First-principles data

Formula & Symmetry & Case & Method & Substitution energy [eV] \\
\hline
Y8GaTe4S3 & R-3m & Se substituting for Te (site 1 of 2), 1 in 8 & r2SCAN & -0.80 \\